DFT results

compound	symmetry	system	method	remark	result
CaNiGa2	Cmcm	r2SCAN structure, axes a < c < b	PBEsol	-	ballistic conductance per unit area across the (001) plane 0.677 ×10¹⁵ S/m²; ballistic conductance per unit area across the (100) plane 0.618 ×10¹⁵ S/m²; ballistic conductance per unit area across the (010) plane 0.435 ×10¹⁵ S/m²; ballistic conductance per unit area across the (110) plane 0.606 ×10¹⁵ S/m²; ballistic conductance per unit area across the (101) plane 0.637 ×10¹⁵ S/m²; ballistic conductance per unit area across the (011) plane 0.638 ×10¹⁵ S/m²
YPt2In	P63/mmc	r2SCAN structure	PBEsol	-	ballistic conductance per unit area across the (0001) plane 0.448 ×10¹⁵ S/m²; ballistic conductance per unit area across the (101̄0) plane 0.589 ×10¹⁵ S/m²; ballistic conductance per unit area across the (112̄0) plane 0.578 ×10¹⁵ S/m²; ballistic conductance per unit area across the (101̄1) plane 0.578 ×10¹⁵ S/m²
IrLaSi₃	#107	r2SCAN lattice parameters and atomic positions	r2SCAN + SOC	-	ballistic conductance per unit area across the (001) plane 0.362 ×10¹⁵ S/m²; ballistic conductance per unit area across the (100) plane 0.348 ×10¹⁵ S/m²; ballistic conductance per unit area across the (110) plane 0.358 ×10¹⁵ S/m²; ballistic conductance per unit area across the (101) plane 0.366 ×10¹⁵ S/m²; ballistic conductance per unit area across the (111) plane 0.358 ×10¹⁵ S/m²
MgCu2-type Pd₂Ba	-	r2SCAN lattice parameters and atomic positions	PBEsol	-	ballistic conductance per unit area across the (001) plane 0.143 ×10¹⁵ S/m²; ballistic conductance per unit area across the (110) plane 0.147 ×10¹⁵ S/m²; ballistic conductance per unit area across the (111) plane 0.153 ×10¹⁵ S/m²
B19 AuCd	Pmma	r2SCAN structure, axes b < a < c	HSE06	-	ballistic conductance per unit area across the (001) plane 0.761 ×10¹⁵ S/m²; ballistic conductance per unit area across the (100) plane 0.799 ×10¹⁵ S/m²; ballistic conductance per unit area across the (010) plane 0.808 ×10¹⁵ S/m²; ballistic conductance per unit area across the (110) plane 0.806 ×10¹⁵ S/m²; ballistic conductance per unit area across the (101) plane 0.798 ×10¹⁵ S/m²; ballistic conductance per unit area across the (011) plane 0.783 ×10¹⁵ S/m²
Mo₃TlTe₃	#176	r2SCAN lattice parameters and atomic positions	HSE06	without dispersion, so weakly bound layers or chains may lie too far apart; its Fermi surface is small, so slight doping could change this greatly; this method found a gap on its coarse mesh, which may be false	ballistic conductance per unit area across the (0001) plane 0.0950 ×10¹⁵ S/m²; ballistic conductance per unit area across the (101̄0) plane 0.00464 ×10¹⁵ S/m²; ballistic conductance per unit area across the (112̄0) plane 0.00473 ×10¹⁵ S/m²; ballistic conductance per unit area across the (101̄1) plane 0.0834 ×10¹⁵ S/m²
Rh₂Y₃Si₃	#63	r²SCAN geometry, a < b < c setting	r2SCAN + SOC	-	ballistic conductance per unit area across the (111) plane 0.309 ×10¹⁵ S/m²
YB₆	#221	r2SCAN lattice parameters and atomic positions	PBEsol	-	ballistic conductance per unit area across the (001) plane 0.506 ×10¹⁵ S/m²; ballistic conductance per unit area across the (110) plane 0.466 ×10¹⁵ S/m²; ballistic conductance per unit area across the (111) plane 0.475 ×10¹⁵ S/m²
Ca2InN	Cmcm	r2SCAN structure, axes a < c < b	r2SCAN + SOC	-	ballistic conductance per unit area across the (111) plane 0.293 ×10¹⁵ S/m²
Ni₂CaSi₂	#139	r2SCAN lattice parameters and atomic positions	HSE06	-	ballistic conductance per unit area across the (001) plane 0.675 ×10¹⁵ S/m²; ballistic conductance per unit area across the (100) plane 0.830 ×10¹⁵ S/m²; ballistic conductance per unit area across the (110) plane 0.795 ×10¹⁵ S/m²; ballistic conductance per unit area across the (101) plane 0.832 ×10¹⁵ S/m²; ballistic conductance per unit area across the (111) plane 0.806 ×10¹⁵ S/m²
PdCa₃	#62	r2SCAN-optimized geometry with lattice parameters c < a < b	r2SCAN	-	ballistic conductance per unit area across the (001) plane 0.302 ×10¹⁵ S/m²; ballistic conductance per unit area across the (100) plane 0.279 ×10¹⁵ S/m²; ballistic conductance per unit area across the (010) plane 0.231 ×10¹⁵ S/m²; ballistic conductance per unit area across the (110) plane 0.267 ×10¹⁵ S/m²; ballistic conductance per unit area across the (101) plane 0.282 ×10¹⁵ S/m²; ballistic conductance per unit area across the (011) plane 0.283 ×10¹⁵ S/m²
In₃La	#221	r2SCAN lattice parameters and atomic positions	r2SCAN + SOC	-	ballistic conductance per unit area across the (001) plane 0.592 ×10¹⁵ S/m²; ballistic conductance per unit area across the (110) plane 0.596 ×10¹⁵ S/m²; ballistic conductance per unit area across the (111) plane 0.583 ×10¹⁵ S/m²
ZnSrSb₂	#62	r²SCAN geometry, b < c < a setting	PBEsol	without dispersion, so weakly bound layers or chains may lie too far apart; its Fermi surface is small, so slight doping could change this greatly	ballistic conductance per unit area across the (111) plane 0.0436 ×10¹⁵ S/m²
Bi₂Pt₃S₂	#199	r2SCAN lattice parameters and atomic positions	r2SCAN + SOC	-	ballistic conductance per unit area across the (001) plane 0.186 ×10¹⁵ S/m²; ballistic conductance per unit area across the (110) plane 0.182 ×10¹⁵ S/m²; ballistic conductance per unit area across the (111) plane 0.185 ×10¹⁵ S/m²
211 MAX phase AlV₂C	-	-	TASK	not checked against measurements	ballistic conductance per unit area across the (0001) plane 0.331 ×10¹⁵ S/m²; ballistic conductance per unit area across the (101̄0) plane 0.762 ×10¹⁵ S/m²; ballistic conductance per unit area across the (112̄0) plane 0.760 ×10¹⁵ S/m²; ballistic conductance per unit area across the (101̄1) plane 0.753 ×10¹⁵ S/m²; direction-averaged specific Sharvin conductance 0.649 ×10¹⁵ S/m²
B2 AlPd	-	r2SCAN lattice parameters and atomic positions	r2SCAN + SOC	-	ballistic conductance per unit area across the (001) plane 0.897 ×10¹⁵ S/m²; ballistic conductance per unit area across the (110) plane 0.916 ×10¹⁵ S/m²; ballistic conductance per unit area across the (111) plane 0.951 ×10¹⁵ S/m²